HSE06 predicts that Sb$_{Ge}$ in Sc$_4$GeTe$_3$ in Cmmm, #65 (1 in 4) has a substitution energy of 0.03 eV.

MACE-MPA-0 (machine-learned potential) gives Rb substituting for K (site 1 of 2) in K3Ta2PbO9 in P-3m1 (1 in 6) a substitution energy of 0.40 eV.

r2SCAN predicts that Ni$_{Co}$ in Ca$_2$CoC$_2$N$_2$ in C2/c, #15 (1 in 4) has a substitution energy of 0.26 eV.

optB88-vdW predicts that Pt$_{Cd}$ in chalcopyrite CdSiP$_2$ (1 in 10) (remark: doubtful: it includes the strain energy of another functional's geometry) has a substitution energy of 0.46 eV.

rVV10 gives As$_{Se}$ (next to 1 In) in YInSe$_3$ in R3m, #160 (1 in 21) a substitution energy of 2.10 eV.

r2SCAN gives Sb$_{Sn}$ (8-fold site) in La$_2$Rh$_4$AgSn$_3$ in C222, #21 (1 in 9) a substitution energy of -0.30 eV.

HSE06 predicts that Ge$_{In}$ in double perovskite Ba$_2$InSbO$_6$ (1 in 4) (remark: doubtful: it includes the strain energy of another functional's geometry) has a substitution energy of 1.60 eV.

r2SCAN gives Bi$_{Ge}$ (site 1 of 3) in orthorhombic BaGe$_2$ (1 in 32) a substitution energy of 0.56 eV.

r2SCAN gives Au$_{Al}$ in A15 Nb$_3$Al (1 in 8) a substitution energy of 0.04 eV.

MACE-MPA-0 (machine-learned potential) predicts that As$_{Sb}$ in Ni$_9$Zn$_2$Sb in P4/mmm, #123 (1 in 4) has a substitution energy of -0.10 eV.

r2SCAN gives Sb$_{Sn}$ in SiSn in F$\bar{4}$3m, #216 (1 in 16) a substitution energy of 0.97 eV.

HSE06 gives Co substituting for Ru in Ca2RuNiGe2 in P-4m2 (1 in 4) (remark: doubtful: it includes the strain energy of another functional's geometry) a substitution energy of 0.25 eV.

PET-OMat-S (machine-learned potential) predicts that Ga$_{Ni}$ in Cu3Au-type PtNi$_3$ (1 in 24) has a substitution energy of -1.05 eV.

PBEsol predicts that Nb$_{Ti}$ in δ′-Ti$_2$N (1 in 20) has a substitution energy of 0.69 eV.

rVV10 predicts that W$_{Hf}$ in HfTe$_5$ in Cmcm, #63 (1 in 6) has a substitution energy of 3.43 eV.

HSE06 gives Si$_{Ga}$ (10-fold site) in ScIr$_2$Ga$_4$ in R$\bar{3}$m, #166 (1 in 16) a substitution energy of -0.42 eV.

PBEsol predicts that Sn$_{Bi}$ in beta-KP$_2$BiSe$_6$ (1 in 4) has a substitution energy of 0.57 eV.

r2SCAN gives Rh$_{Pt}$ in A15 Nb$_3$Pt in Pm$\bar{3}$n, #223 (1 in 8) a substitution energy of 0.54 eV.

r2SCAN+SOC gives Ga$_{Si}$ in LiNi$_2$Si in Fm$\bar{3}$m, #225 (1 in 8) a substitution energy of 0.69 eV.

SevenNet-l3i5 (machine-learned potential) gives Mn$_{Ge}$ in GeS$_2$ in I$\bar{4}$2d, #122 (1 in 10) a substitution energy of 0.62 eV.

PBEsol+D3 gives In$_{Si}$ in beta-Sr$_2$SiO$_4$ in P2$_1$/c, #14 (1 in 4) (remark: doubtful: it includes the strain energy of another functional's geometry) a substitution energy of 7.92 eV.

LDA predicts that Ge substituting for Al in B2 CoAl in Pm-3m (1 in 16) (remark: doubtful: it includes the strain energy of another functional's geometry) has a substitution energy of 0.83 eV.

SevenNet-0 (machine-learned potential) gives N$_{O}$ in Sc$_9$In$_3$O$_2$ in P$\bar{3}$m1, #164 (1 in 4) a substitution energy of 2.01 eV.

PBEsol predicts that Ag$_{Rh}$ in Y$_2$RhSi$_2$ in C2/m, #12 (1 in 6) has a substitution energy of 1.67 eV.